First-principles data

[r2SCAN+rVV10] Si(111) whose top-layer Si atoms each carry one H, etch step (*Si)SiH2F → *SiF + SiH2(g) (SiH2 leaving), 1.15 nm² cell (remark: the saddle covers only part of the step): ZPVE correction to the reaction barrier = -0.08 eV
[r2SCAN+rVV10] a-SiO₂ with an areal fluorine density of 4.1×10¹⁴ cm⁻², ligand transfer F* + SiCl2(CH3)2 → Cl* + SiFCl(CH3)2, which hands Cl to a top Si atom (originally bonded to 3 O and 1 F), 1.45 nm² cell (remark: one patch of a glass that a learned potential made): ZPE(TS) − ZPE(adsorbed state) = -0.02 eV, change in zero-point energy from the separated reactants to the transition state = 0.01 eV, ΔZPE_ads (before reaction) = 0.03 eV, ZPE(separated products) − ZPE(separated reactants) = -0.01 eV
[r2SCAN+rVV10] clean silicon (001) surface with a 2×1 reconstruction, reaction PH3(g) → PH2* + H* (dissociative adsorption; PH2 goes to the Si atom and H to the Ge atom) at neighbouring atoms of two dimers in one row (bare Si and bare Ge), 2.36 nm² cell: change in activation energy on including ZPE, with the adsorbed state as the initial state = -0.12 eV, ZPE contribution to the saddle-point energy relative to the separated reactants = -0.02 eV, zero-point vibrational energy (ZPVE) correction to the adsorption energy of the reactant before it reacts = 0.10 eV
[r2SCAN+rVV10] clean Ge(001)-2×1, strained by −1.5% in its plane, reaction SiHCl3(g) → SiHCl2* + Cl* (dissociative adsorption; the two halves go to the two atoms of one dimer) at whichever two nearby dimer atoms give the lowest path (bare Ge and bare Ge), 2.48 nm² cell: change in activation energy on including ZPE, with the adsorbed state as the initial state = -0.02 eV, ZPE contribution to the saddle-point energy relative to the separated reactants = -0.01 eV, zero-point vibrational energy (ZPVE) correction to the adsorption energy of the reactant before it reacts = 0.01 eV, ΔE_ZPE of the product state, referenced to the separated reactants = 0.01 eV